Computed values

formula  space group  theory  remark  net moment with spins free to turn [μB per formula unit]
Mn₃Ni  P6₃/mmc  r2SCAN, by a search for non-collinear orders  -  0.00
DyMn2SiC  Cmcm  r2SCAN, by a search for non-collinear orders  4f moments left out  0.00